DFT results

compound; space group; case; method; remark; result
Ca2BiF; P21/c; (001) surface, 10.3 Å film; r2SCAN; -; surface energy per unit area 0.38 J/m²
RuSeTe; P2₁3, cubic; (001) facet, slab thickness = 6.2 Å; PBEsol; -; conduction band minimum below the vacuum level 4.44 eV
Ta₂CN; Cmc2₁, orthorhombic; -; PBEsol; -; electronic DOS in a window of about ±0.2 eV centered on the Fermi energy 0.507 states/eV per atom
GeSbTe₃; -; Sb-site Pb (Pb_{Sb}) in a sheet, 1/8 substitution; vdW-DF-cx; -; electronic DOS in a window of about ±0.4 eV centered on the Fermi energy 0.552 states/eV per atom
Mg4La2PtAg; Amm2; (010) surface, 11.0 Å film; HISS; -; calculated electronic band gap 0.00 eV
stannite Cu2HgSiTe4; I-42m; Ta substituting for Hg, 1 in 5; r2SCAN; -; "a 6.144 angstrom; unit-cell parameter c 11.88 angstrom; mean dopant-site bond length (CN = 4) 2.682 angstrom; relative change in mean atomic volume 0.056 %"
Ge₂Si₃; I4₁, tetragonal; Si-site Ga (Ga_{Si}) (next to 1 Ge and 3 Si), 1/24 substitution; r2SCAN; -; "a 8.753 angstrom; unit-cell parameter c 5.529 angstrom; mean dopant-site bond length (CN = 4) 2.400 angstrom; relative change in mean atomic volume 0.363 %"
SrPdTe; I41md; (110) surface, 14.1 Å film; SCAN+rVV10; -; conduction band minimum below the vacuum level 3.19 eV
HfPtS₃Se; Pm, monoclinic; two-dimensional crystal, number of layers: 2; rVV10; -; CBM effective mass 0.43 mₑ
Fe₂Si; P6̄2m, hexagonal; (101̄0) facet, slab thickness = 16.7 Å; PBEsol; -; surface energy per unit area 2.65 J/m²
Ta₂RuCo₅; Cmmm, orthorhombic; Ru-site Ag (Ag_{Ru}), 1/4 substitution; r2SCAN; -; energy of substitution 1.51 eV
Mn₅Fe₂Ni₃; P4/mmm, tetragonal; (101) facet, slab thickness = 11.2 Å; r2SCAN; -; "electronic DOS in a window of about ±0.2 eV centered on the Fermi energy 0.448 states/eV per atom; spin polarization near the Fermi level -38.59 %; maximum site-projected spin moment 4.110 Bohr magnetons"
CsCl-type CoSi; Pm3̄m, cubic; Co-site Ti (Ti_{Co}), 25% Ti doping; HSE06; -; "electronic DOS in a window of about ±0.4 eV centered on the Fermi energy 0.419 states/eV per atom; spin polarization near the Fermi level -35.98 %; M_tot per cell 2.649 Bohr magnetons; maximum site-projected spin moment 1.120 Bohr magnetons"
TiMnRh₂; P4/mmm, tetragonal; -; PBEsol; -; bulk modulus B0 198 GPa
ScPd2In7; I4/mmm; (100) surface, 6.8 Å film; HSE06; doubtful: it includes the strain energy of another functional's geometry; surface energy per unit area 0.86 J/m²
BaAlSnH; -; (11-20) film, about 11 Å thick (on the ordered crystal's own axes), with F for the outermost H; WC; -; conduction band minimum below the vacuum level 3.22 eV